DFT results

Calculations on BaV2O6 (barium metavanadate) in C222 with r2SCAN yield a depth of the self-trapped electron's level of 1.60 eV and an electron self-trapping energy of 0.63 eV.
With r2SCAN, we obtain for L-Ta3LiO8 a depth of the self-trapped electron's level of 0.67 eV and an electron self-trapping energy of 0.24 eV.
Calculations on rutile TiO2 in P42/mnm with r2SCAN yield a depth of the self-trapped electron's level of 0.71 eV, an electron self-trapping energy of 0.10 eV and a self-trapping energy of an electron on a metal or metalloid of 0.10 eV.
With r2SCAN, we obtain for Cu2MoO4 in Fddd a depth of the self-trapped electron's level of 0.75 eV, an electron self-trapping energy of 0.21 eV and a self-trapping energy of an electron on a metal or metalloid of 0.21 eV.